Calculated properties

Within DFT (LDA), cubic Ta2MoHg (Fm-3m) (at 4 GPa) is found to have a computed energy band gap of 0.00 eV.